DFT results

Formula, Space group, System, Theory, Remark, Result, observed
PrOs2B2, Fddd, -, r²SCAN, 4f moments left out, magnetic moment 0.00 μB per atom, -
(10-10)-oriented AcNiAl surface, P-62m, without spin polarization, r²SCAN, -, surface energy 1.04 J/m², -
"4H-SiC sample with 10^19.4 gallium impurity atoms per cubic centimeter, grown at an anion share of 1 and a temperature of 1200 °C", -, -, VASP (PBEsol with hybrid band edges), "in holes, at the solubility limit", log10 of the doping limit per cm³ 14.51, -
"ZnTe grown at 700 °C with anion share 0.38, incorporating 10% CdTe and 10^16.67 phosphorus atoms per cm³", -, -, our DFT code (r2SCAN), -, log10 of the holes per cm³ 17.41; log10 of the solubility per cm³ 19.80; supersaturation -1.04 eV, -
S point defect in the Al48N48 host, -, -, "Our DFT code (r2SCAN, Freysoldt)", -, (+/−) depth 0.0305 eV; correlation energy U 0.567 eV, -
CsBaF3, Pnma, -, r2SCAN+rVV10, -, density 4.51 g/cm³; energy above competing phases 67 meV/atom; cohesive energy 4.77 eV/atom, -
Pd8Sn2As, P4/mmm, interstitial C, r²SCAN, -, binding energy of one added C atom -2.35 eV; volume that one added C atom takes up 13.3 Å³; change of the cell's net moment with one C atom added 0.00 μB, -
LiPaO3, Pm-3m, -, r²SCAN, -, shear modulus 56 GPa; Young's modulus 149 GPa, -
Sm2MgSiO6, R-3, -, r²SCAN, 4f moments left out, magnetic moment 0.00 μB per atom, -
Mg15Os6Sb2H36, P-3m1, -, r²SCAN, -, volume 9.7 Å³ per atom, -
Li3SbO4, P2/c, -, r²SCAN, -, hole self-trapping energy 0.93 eV; depth of the self-trapped hole's level 2.35 eV, -
ThCuAsP, P4/nmm, -, r²SCAN, -, volume 19.2 Å³ per atom, -
D019 Fe3Sn, -, -, r²SCAN, -, density 8.38 g/cm³; energy above competing phases 64 meV/atom; cohesive energy 4.25 eV/atom; states at Fermi level 0.56 per eV per atom, -
Cs2SnO2, P-1, -, r2SCAN+rVV10, -, volume 27.3 Å³ per atom, -
Y2IrAu2, I4/mmm, -, r2SCAN+rVV10, -, density 12.57 g/cm³; energy above competing phases 59 meV/atom; cohesive energy 5.63 eV/atom; states at Fermi level 0.39 per eV per atom, -
ThNI, P4/nmm, -, r2SCAN+D4, -, formation energy -2.07 eV per atom, -
LiLa2Ir, Fm-3m, -, GGA-PBE, -, volume 24.5 Å³ per atom, -
half-Heusler MgCuBi, -, -, GGA-PBE, -, density 7.39 g/cm³; energy above competing phases 8 meV/atom; cohesive energy 2.64 eV/atom; states at Fermi level 0.20 per eV per atom, -
ordered Cu3Ga0.5Al0.5, P-6m2, -, r²SCAN, -, volume 12.1 Å³ per atom, -
(001)-oriented BaThSc2Si2 surface, P4/nmm, -, r²SCAN, -, surface energy 0.16 J/m², -
rutile SnO2, -, -, r2SCAN+rVV10, -, formation energy -1.95 eV per atom, "formation enthalpy -581 kJ/mol (tetragonal, 293 K)"
YBiO2Cl2, P4mm, -, r²SCAN, -, density 6.24 g/cm³; energy above competing phases 15 meV/atom; cohesive energy 4.85 eV/atom, -
LaThAl3, Cmcm, -, r²SCAN, -, formation energy -0.44 eV per atom, -
"BAs with 15% BP, doped with 10^19.25 cm⁻³ Be, grown at 900 °C with anion share 0.35", -, -, our DFT code (r2SCAN), -, log10 of the holes per cm³ 19.25; acceptor level 0.0503 eV; log10 of the solubility per cm³ 19.43; supersaturation -0.0853 eV, -